Computed values

B2 VRu (Pm-3m)
functional: SOGGA
remark: doubtful: it includes the strain energy of another functional's geometry
formation energy per atom: -0.21 eV per atom

VRh3 (Pm-3m), Sb substituting for V, 1 in 8
functional: MN12-SX
D(E) averaged from about 0.4 eV below to about 0.4 eV above E$_F$: 0.351 states/eV per atom

Nb$_5$W$_2$Mo$_5$ (C2/m, #12), neutral vacant niobium site (next to 6 Mo, 6 Nb and 2 W), 36-atom cell, from the pure elements
functional: HSE
remark: doubtful: it includes the strain energy of another functional's geometry
ΔE$_f$: 4.59 eV

SrHN (010) (Pnma, #62), 5.8 Å film
functional: HSE
IP: 3.16 eV